With r²SCAN+rVV10, we obtain for CuAu-ordered copper indium telluride [No. 115] a ρ_calc of 6.03 g/cm3, a ΔE vs. competing phases of -24 meV per atom and an E_coh of 3.28 eV per atom. When CuInTe2 (I-42d) is measured, the cohesive energy is 2.78 eV per atom (heat of atomization). When CuInTe2 (chalcopyrite, I-42d) is measured, the density is 6.1 g/cm³.

With r2SCAN meta-GGA, we obtain for Co₅Ru₁₁ [No. 123] a ρ_calc of 10.85 g/cm3, a ΔE vs. competing phases of 344 meV per atom, an E_coh of 5.46 eV per atom and a total density of states (TDOS) at EF of 0.92 per eV per atom.

With r2SCAN meta-GGA, we obtain for Sr₅Sn₃ [No. 140] a ρ_calc of 4.33 g/cm3, a ΔE vs. competing phases of 4 meV per atom, an E_coh of 3.09 eV per atom and a total density of states (TDOS) at EF of 0.16 per eV per atom.

With r2SCAN meta-GGA, we obtain for Na5Np3O12 [P-62m] a ρ_calc of 6.16 g/cm3, a ΔE vs. competing phases of 33 meV per atom, an E_coh of 5.25 eV per atom and a total density of states (TDOS) at EF of 0.73 per eV per atom.